First-principles data

Crystal; Case; Functional; Remark; E_TS relative to the separated reactants [eV]
hydroxylated monoclinic ZrO2(-111) with 4.5 bridging OH nm⁻²; "reaction O-[C3H9Si]* + Zr(NMe2)4 → O-Zr(NMe2)3* + [C3H9Si]NMe2 (Zr(NMe2)4 = tetrakis(dimethylamido)zirconium) at a full inhibitor layer of (dimethylamino)trimethylsilane (bound by SiMe3(NMe2) + H* → SiC3H9* + C2H7N; 3.0 per nm²), less one molecule per cell,, 1.33 nm² supercell"; optB88-vdW//r2SCAN+rVV10; "not checked against measurements; the top may be a constrained point on the way into the layer"; 0.21